Within transition-state theory on HSE06-D3(BJ)//r²SCAN+rVV10, the reaction O-SiHMe(OEt)* + H2O → O-SiHMe(OH)* + EtOH (co-reactant's ligand exchange; following O-H* + SiHMe(OEt)2 → O-SiHMe(OEt)* + EtOH; the grafted Si is bonded to one O of the surface) on α-cristobalite SiO2(101) with a single-silanol density of 4.9 nm⁻² (1.63 nm² supercell) (remark: r2SCAN+rVV10 missed its lab check on barriers; a higher saddle may lie on the way) is found to have a log10 of the first-order rate constant in s⁻¹ for barrier crossing from the adsorbed state at 300 °C of 0.8 and a log10 of the first-order rate constant in s⁻¹ for barrier crossing from the adsorbed state at 400 °C of 2.4.